Simulation summary

Compound; Case; Method; Remark; Free-surface segregation energy of an antisite atom from a substitutional site in bulk RuAl to the RuAl fracture surface (negative if bound) [eV]
RuAl(110)/O-terminated α-quartz SiO2(0001) coincidence interface with Al substituted on Ru sites; 1.26 nm² per antisite atom, 10:6 surface unit cells, rotation angle 0°, misfit strains of 1.1% and -1% taken up by SiO2; DFT-r2SCAN; "not checked against measurements; an idealized interface, with no sites tried inside the SiO2; the partner has distorted; the host has moments that may be an artifact; the interface was relaxed in a higher electronic state; the conductor would break within itself first; the fracture surfaces are metastable; the bare oxygen-rich face may have a lower form"; -1.95